Calculated properties

| compound | symmetry | method | bandgap difference (lowest direct − fundamental, DD-r2SCANH) [eV] |
|---|---|---|---|
| ZnBeAlPN₄ | No. 82 | DD-r²SCANH with spin-orbit coupling | 0.54 |
| AlAsSe | Pm | DD-r²SCANH with spin-orbit coupling | 0.00 |
| OsC₂O₂I₂ | No. 2 | DD-r²SCANH with spin-orbit coupling | 0.14 |
| Sr₂Cu₂ThS₅ | No. 12 | DD-r²SCANH with spin-orbit coupling | 0.13 |
| LaInS3 | Pnma | DD-r²SCANH with spin-orbit coupling | 0.00 |
| Tl₄BeAl₄Si₂S₁₃ | No. 120 | DD-r²SCANH with spin-orbit coupling | 0.07 |
| BaLuHO₂ | No. 123 | DD-r²SCANH with spin-orbit coupling | 0.38 |
| MgWSiO₆ | No. 149 | DD-r²SCANH with spin-orbit coupling | 0.45 |
| LiZn₆IO₄F₁₂ | No. 47 | DD-r²SCANH with spin-orbit coupling | 0.00 |
| Lu₂Hf₂O₇ | No. 12 | DD-r²SCANH with spin-orbit coupling | 0.20 |
| BaCu2GeSe2S2 | C2 | DD-r²SCANH with spin-orbit coupling | 0.00 |
| InS | C2/m | DD-r²SCANH with spin-orbit coupling | 0.00 |
| MgSnN2 | P-4m2 | DD-r²SCANH with spin-orbit coupling | 0.00 |
| SnI₂ | No. 164 | DD-r²SCANH with spin-orbit coupling | 0.00 |
| KCuU₂V₂O₁₂ | No. 14 | DD-r²SCANH with spin-orbit coupling | 0.00 |
| SrBe3O4 | P-62c | DD-r²SCANH with spin-orbit coupling | 0.00 |
| KBa₇Bi₃Se₃ | No. 146 | DD-r²SCANH with spin-orbit coupling | 0.00 |
| BiAl₃Te₆ | No. 162 | DD-r²SCANH with spin-orbit coupling | 0.00 |
| Be₃WN₄ | No. 121 | DD-r²SCANH with spin-orbit coupling | 0.16 |
| SiO₂ | No. 12 | DD-r²SCANH | 0.00 |
| MgCd₄O₅ | No. 12 | DD-r²SCANH with spin-orbit coupling | 0.31 |
| Cd₂TeSe | No. 160 | DD-r²SCANH with spin-orbit coupling | 0.00 |
| ZnTiTeO6 | P312 | DD-r²SCANH with spin-orbit coupling | 0.11 |
| Zn₄B₆O₁₂Se | No. 217 | DD-r²SCANH with spin-orbit coupling | 0.00 |
| Ca₃LaH₉ | No. 156 | DD-r²SCANH with spin-orbit coupling | 0.36 |
| AgCuWS₄ | No. 23 | DD-r²SCANH with spin-orbit coupling | 0.36 |
| ZnBeTe2 | I-42d | DD-r²SCANH with spin-orbit coupling | 0.08 |
| BeGa₂Te₄ | No. 82 | DD-r²SCANH with spin-orbit coupling | 0.31 |
| LiCa3AlAs2Se2 | P2/m | DD-r²SCANH with spin-orbit coupling | 0.00 |
| ZnPtTeO6 | P312 | DD-r²SCANH with spin-orbit coupling | 0.47 |